Computed values

With r2SCAN, we obtain for Sn6Ge2Te3Se5 (I4/mmm, no. 139) a density of 6.100 g/cm³, a mean distance to the nearest neighbour of 2.984 Å, a lattice constant a of 6.057 Å, a lattice constant c of 24.27 Å, a mean distance from Te to its 6 nearest neighbours of 3.038 Å and a mean distance from Se to its 6 nearest neighbours of 3.026 Å. With HSE06, we obtain for a neutral vacancy on the Mn sublattice in MnRh5Cu2 (I4/mmm, no. 139) (cell size N_atoms = 32) a density of states within about 0.4 eV of the Fermi level of 0.737 states/eV per atom, a spin polarisation near the Fermi level of 26.26 %, a net spin moment of the cell of 7.269 μB and a largest spin moment on one atom of 4.216 μB. With N12, we obtain for Mo substituting for Ti in HfTiMn4 (F-43m) (1 in 4) a substitution energy of 0.82 eV. Calculations on a neutral vacancy on the In sublattice in Cu6InSi (Pmm2, no. 25) (cell size N_atoms = 32) with LDA yield a density of states within about 0.4 eV of the Fermi level of 0.307 states/eV per atom. Calculations on Ge2SbS3 (P21/m) with r2SCAN+rVV10 yield a volume of 23.6 Å³/atom. With r2SCAN-L, we obtain for Au-site As in Pd3AuTe8 (C2/m, no. 12) (1 out of 4) a density of states within about 0.4 eV of the Fermi level of 0.498 states/eV per atom. Calculations on RhAgP2O8 (C2/m, no. 12) with HSE06 yield a computed band gap of 0.00 eV. With HISS, we obtain for W4Pt5Cu (P4/mmm, no. 123) a computed band gap of 0.00 eV. Calculations on Mn3Fe2Co (010) (Cmm2, no. 35) (film 3.9 angstroms in thickness) with PBEsol (remark: doubtful) yield a mean distance to the nearest neighbour of 2.308 Å, a distance between the film's outermost nuclei of 2.200 Å and a shortest distance between two atoms of 2.091 Å. With HSEsol, we obtain for MnCoGa (I4mm, no. 107) a computed band gap of 0.00 eV. Calculations on Sc2Ag2SnS6 (C2/m, no. 12) with r2SCAN yield a computed widest gap near the Fermi level of 0.888 eV and a computed gap between filled and empty levels of 0.888 eV. Calculations on HfTaMnAu9 (I4/mmm) with N12 (remark: doubtful: it includes the strain energy of another functional's geometry) yield an energy of mixing from Hf2MnAu9 and Ta2MnAu9 in the P4/mmm structure of -2.193 meV/atom. Calculations on In substituting for Al in TiAuAl (I4mm) (1 in 9) with PBEsol yield a substitution energy of 0.77 eV. With r2SCAN, we obtain for Sc3Pd7 (C2/m, no. 12) a volume of 16.1 Å³/atom. With r2SCAN+rVV10, we obtain for Na-site Pb in NaVO2F2 (P21, no. 4) (1 out of 4) a net spin moment of the cell of 1 μB and a largest spin moment on one atom of 0.347 μB. Calculations on a neutral vacancy on the Te sublattice in Cu2GeSeTe2 (Cmc21, no. 36) (36-atom cell, μ_i = μ_i(pure element)) with SCAN+rVV10 (remark: doubtful: it includes the strain energy of another functional's geometry) yield a formation energy of 1.41 eV. With HSE06, we obtain for PdSeI2 (100) (P-1, no. 2) (film 12.3 angstroms in thickness) a computed band gap of 0.67 eV. Calculations on BaLa2Zn3 (P4/mmm, no. 123) with r2SCAN+SOC (remark: doubtful: it includes the strain energy of another functional's geometry) yield a formation energy of -0.27 eV/atom. With r2SCAN, we obtain for La2AgSi (P21/m, no. 11) a shortest distance between two atoms of 2.837 Å. Calculations on a neutral vacancy on the O sublattice in hexagonal LaH3O3 (cell size N_atoms = 28) with PBEsol+D3(BJ) yield a computed widest gap near the Fermi level of 3.409 eV and a computed gap between filled and empty levels of 3.409 eV. Calculations on Ba2IrBiO6 (P-1) with MACE-MPA-0 (machine-learned potential) yield a shear modulus (Hill average) of 23.30 GPa, a Young's modulus (Hill average) of 65.59 GPa, a Poisson's ratio (Hill average) of 0.408, a longitudinal speed of sound in a polycrystal of 4.292 km/s, a transverse speed of sound in a polycrystal of 1.695 km/s and an elastic Debye temperature of 227.9 K. With rVV10, we obtain for a sheet of Ge2PtSe2Te2 (C2/m) (2 layers) (remark: doubtful: the gap is so narrow that the bands may be crossed or inverted) a computed band gap of 0.08 eV. With r2SCAN, we obtain for the (10-10) surface of HfPdIn (P-62m) (13.1 Å film) a mean distance to the nearest neighbour of 2.739 Å, a distance between the film's outermost nuclei of 11.23 Å and a shortest distance between two atoms of 2.696 Å. With r2SCAN, we obtain for Pt-site Na in Pt2B (P63/mmc, no. 194) (1 out of 16) a density of states within about 0.4 eV of the Fermi level of 0.415 states/eV per atom. With HSE06, we obtain for K2CuIrH6 (P-3m1, no. 164) a mean electron effective mass of 0.69 m_e. Calculations on a 2D slab of LiH2N (C2/c, no. 15) (2-layer stack) with GLLB-SC yield a hole mass (harmonic mean over directions) of 1.236 m_e. Calculations on Ta-site Pb in M-gadolinium tantalate (1 out of 4) with PBEsol yield a net spin moment of the cell of 27 μB and a largest spin moment on one atom of 6.849 μB. Calculations on Ti3Ni3Ge2Si (10-10) (P-62m, no. 189) (film 21.3 angstroms in thickness) with BEEF-vdW yield a density of states within about 0.2 eV of the Fermi level of 0.785 states/eV per atom. With HSE06, we obtain for a neutral vacancy on the Pd sublattice (8-fold site) in LaPd4Zn (Cmmm, no. 65) (36-atom cell, μ_i = μ_i(pure element)) (remark: doubtful: it includes the strain energy of another functional's geometry) a formation energy of 1.83 eV. With r2SCANh, we obtain for a neutral H interstitial in TlGeSbBr6 (P312) (27-atom cell) a computed widest gap near the Fermi level of 2.708 eV, a computed gap between filled and empty levels of 2.708 eV, a net spin moment of the cell of 1 μB and a largest spin moment on one atom of 0.372 μB. With HSEsol, we obtain for V5Pd (C2/m, no. 12) a density of states within about 0.4 eV of the Fermi level of 0.628 states/eV per atom. With PBEsol, we obtain for C-site Ge (next to 3 Mo and 1 Ta) in TaMoSiC3 (P3m1, no. 156) (1 out of 12) (remark: doubtful: the average over energy may be far from the value at the Fermi level itself, and can even change the other way) a density of states within about 0.4 eV of the Fermi level of 0.337 states/eV per atom.